Computed values

| compound | system | functional | remark | result |
|---|---|---|---|---|
| Cu(100) (clean surface) | ordered monolayer of the amine C8H19N (R-NH2 → RNH2*, R = octyl), packing density 5.26 molecules/nm², 2 per supercell | rev-vdW-DF2 | this kind of calculation missed its lab check; such changes were mostly too negative | work function shift relative to the uncoated surface -2.85 eV |
| bare Mo(110) | ordered monolayer of the phosphonic acid C11H25O4P (R-PO(OH)2 → RPO3H* + ½ H2, R = 11-hydroxyundecyl), 4.09 molecules per nm², 2 per cell | r2SCAN+rVV10 on rev-vdW-DF2 geometries | this kind of calculation missed its lab check; such changes were mostly too negative | work function shift relative to the uncoated surface -2.01 eV |
| pristine Cu2O(111) | ordered monolayer of the amine C8H19N (R-NH2 → RNH2*, R = octyl), packing density 3.23 molecules/nm², 1 per supercell | r2SCAN+rVV10 on rev-vdW-DF2 geometries | this kind of calculation missed its lab check; such changes were mostly too negative; a non-stoichiometric surface may be more stable; includes a rearrangement of the surface | coating-induced work function change Δφ from the vacuum level shift under flat-band conditions -2.51 eV |
| bare monoclinic HfO2(-111) | ordered monolayer of the carboxylic acid C12H22O2 (R-COOH → RCOO* + H*, R = undec-10-enyl, H* on a surface anion), 4.58 molecules per nm², 2 per cell | BEEF-vdW on rev-vdW-DF2 geometries | this kind of calculation missed its lab check; such changes were mostly too negative | coating-induced work function change Δφ from the vacuum level shift under flat-band conditions -1.12 eV |